| Crystal | System | Functional | Change in outward dipole moment per cell from the initial surface to the adsorbed products [e Å] |
|---|---|---|---|
| Si(100)-2×1 with the dangling bond of every dimer atom saturated by one H | etch step F2(g) → F (on a further Si) + F (on a further Si), with the surface's Si-Si parted (the first reaction of F2 near the C-Si dimer bond of (*Si)2(*SiH)CH; C in place of the reacting Si atom), cell area 1.18 nm² | r2SCAN+rVV10 | -0.22 |